Within r2SCAN, SrLaCo2N2 (P-4m2, no. 115) (fixed SrLaRh2N2 cell) is found to have a lowest optical-branch frequency at the BZ center (negative for an imaginary mode) of 93.74 cm-1.

Sn2Ge5Si (P3m1) was studied in HSE06, where its lowest optical-branch frequency at the BZ center (negative for an imaginary mode) equals 44.81 cm-1.

Within CHGNet 0.3.0 (machine-learned potential), Co4AlIn2Ge (Pmmm, no. 47) (under biaxial strain of +1.5% in the (001) plane) is found to have a lowest optical-branch frequency at the BZ center (negative for an imaginary mode) of -108.1 cm-1.

Within PET-MAD-S 1.6+D3(BJ) (machine-learned potential), BSiPN4 (R3, no. 146) is found to have a lowest optical-branch frequency at the BZ center (negative for an imaginary mode) of 193.4 cm-1.

Within r2SCAN, HfZrBi2S2 (Imm2) is found to have a lowest optical-branch frequency at the BZ center (negative for an imaginary mode) of -101.5 cm-1.

Within SevenNet-0 (machine-learned potential), ZrCoNiSi2 (I-4m2, no. 119) is found to have a lowest optical-branch frequency at the BZ center (negative for an imaginary mode) of 123.3 cm-1.

Within r2SCAN, MgCdHg4Te6 (P3m1) (+1% biaxial strain in the (0001) plane) is found to have a lowest optical-branch frequency at the BZ center (negative for an imaginary mode) of 15.04 cm-1.

Within r2SCAN, BeCd2ZnS4 (R3m) (+2.4% uniaxial strain along [11-20], other dimensions held) is found to have a lowest optical-branch frequency at the BZ center (negative for an imaginary mode) of 34.57 cm-1, an average high-frequency dielectric constant of 5.368 and a static refractive index n(0) averaged over directions of 2.317.

Within PBEsol, Ba3MoS6 (C2/m, no. 12) is found to have a lowest optical-branch frequency at the BZ center (negative for an imaginary mode) of -148.8 cm-1.

luzonite-type In0.25Ga0.75As was studied in PET-OMat-S+D3(BJ) (machine-learned potential), where its lowest optical-branch frequency at the BZ center (negative for an imaginary mode) equals 44.48 cm-1, its lattice thermal conductivity at 300 K, averaged over x, y and z equals 17.77 W m-1 K-1 and its orientation-averaged phonon thermal conductivity at 300 K for isotopically pure material equals 17.89 W m-1 K-1.

BaSrScNbO6 (Cm, no. 8) (under biaxial strain of +1% in the (001) plane) was studied in r2SCAN+D3(BJ)-ATM, where its lowest optical-branch frequency at the BZ center (negative for an imaginary mode) equals -25.14 cm-1, its average high-frequency dielectric constant equals 4.633 and its static refractive index n(0) averaged over directions equals 2.152.

ZrCuGaAl (Pmmm, no. 47) was studied in HSE06, where its lowest optical-branch frequency at the BZ center (negative for an imaginary mode) equals 98.08 cm-1.

Within PBEsol, LiTlC (F-43m, no. 216) is found to have a lowest optical-branch frequency at the BZ center (negative for an imaginary mode) of 318.3 cm-1.

ScNb2Mn3 (P4/mmm, no. 123) was studied in HSE06, where its lowest optical-branch frequency at the BZ center (negative for an imaginary mode) equals 84.66 cm-1.

CrIr (Pmma, no. 51) was studied in PET-OMAD-S (machine-learned potential), where its lowest optical-branch frequency at the BZ center (negative for an imaginary mode) equals 116.7 cm-1.

In3Al2N2P3 (R3m, no. 160) was studied in PBEsol, where its lowest optical-branch frequency at the BZ center (negative for an imaginary mode) equals 39.87 cm-1.

BN (P-6m2, no. 187) was studied in r2SCAN+rVV10, where its lowest optical-branch frequency at the BZ center (negative for an imaginary mode) equals 54.71 cm-1.

Within PET-OMat-S (machine-learned potential), MgIrGa (I4mm, no. 107) ((001) plane strained biaxially by +2%, remaining dimensions unchanged) is found to have a lowest optical-branch frequency at the BZ center (negative for an imaginary mode) of 144.1 cm-1.

BaGaInS4 (P4/nbm) was studied in r2SCAN, where its lowest optical-branch frequency at the BZ center (negative for an imaginary mode) equals 40.39 cm-1, its average high-frequency dielectric constant equals 4.775, its static refractive index n(0) averaged over directions equals 2.185 and its optical anisotropy Δn (ne − no) equals 0.230.

Tl2SiSe3 (P-1, no. 2) was studied in HSE06, where its lowest optical-branch frequency at the BZ center (negative for an imaginary mode) equals 22.90 cm-1.

ordered SrZnGe0.5Sn0.5 (P-6m2, no. 187) was studied in HSE06, where its lowest optical-branch frequency at the BZ center (negative for an imaginary mode) equals 66.57 cm-1.

PdAg3 (I4/mmm, no. 139) was studied in HSE06, where its lowest optical-branch frequency at the BZ center (negative for an imaginary mode) equals 114.6 cm-1.

Within PET-OMAD-S (machine-learned potential), BaAu2Sn2 (I4/mmm, no. 139) (fixed BaAu2Ga2 cell) is found to have a lowest optical-branch frequency at the BZ center (negative for an imaginary mode) of 58.21 cm-1.

Within r2SCAN+rVV10, AlSiTe (R-3m, no. 166) (+4.5% [1-100]/[0001] shear strain) is found to have a lowest optical-branch frequency at the BZ center (negative for an imaginary mode) of 43.36 cm-1, a lattice thermal conductivity at 300 K, averaged over x, y and z of 20.91 W m-1 K-1, an in-plane (⊥ c) lattice thermal conductivity at 300 K of 29.97 W m-1 K-1, a c-axis lattice thermal conductivity at 300 K of 2.783 W m-1 K-1 and an orientation-averaged phonon thermal conductivity at 300 K for isotopically pure material of 23.35 W m-1 K-1.

Within GFN1-xTB (tight binding), In2Ga2BAs5 (I-4m2, no. 119) ([110] axis strained uniaxially by +1.5%) is found to have a lowest optical-branch frequency at the BZ center (negative for an imaginary mode) of -31.44 cm-1.

VWTi2Si4 (Pmm2, no. 25) was studied in PBEsol, where its lowest optical-branch frequency at the BZ center (negative for an imaginary mode) equals 115.2 cm-1, its EPC constant λ equals 0.590 and its mean free path le of conduction electrons at 300 K equals 6.914 nm.

InGa2AlSb4 (I-4) (+1% uniaxial strain along [110]) was studied in r2SCAN, where its lowest optical-branch frequency at the BZ center (negative for an imaginary mode) equals 55.59 cm-1.

Ga6Se5S (P3m1, no. 156) ([1-100] axis strained uniaxially by +0.8%) was studied in rVV10, where its lowest optical-branch frequency at the BZ center (negative for an imaginary mode) equals 16.17 cm-1.

Within r2SCAN, In3SbSe2 (I4/mmm, no. 139) (under uniaxial strain of +2.4% in the [110] direction, other dimensions fixed) is found to have a lowest optical-branch frequency at the BZ center (negative for an imaginary mode) of -38.42 cm-1.

Within MACE-MPA-0 (machine-learned potential), Sr2RhZn (R3m) is found to have a lowest optical-branch frequency at the BZ center (negative for an imaginary mode) of 70.21 cm-1.

Ti3S4Te2 (P3m1, no. 156) was studied in rVV10, where its lowest optical-branch frequency at the BZ center (negative for an imaginary mode) equals 21.79 cm-1.

Within HSE06, TaSi2C3 (Imm2, no. 44) is found to have a lowest optical-branch frequency at the BZ center (negative for an imaginary mode) of 162.2 cm-1.